* 4H-SiC, point defect Y_{Si}, neutral defect with 1 unpaired electron, at the Si k site of the 4H polytype: r2SCAN (remark: rough, as its electronic state depends on the k-points) on-site IFC of Y (softest axis) 16.3 eV/Å², Y self-force constant in the principal direction of intermediate stiffness 18.4 eV/Å², maximum principal value of the onsite force-constant tensor Φii of the yttrium atom 23.2 eV/Å²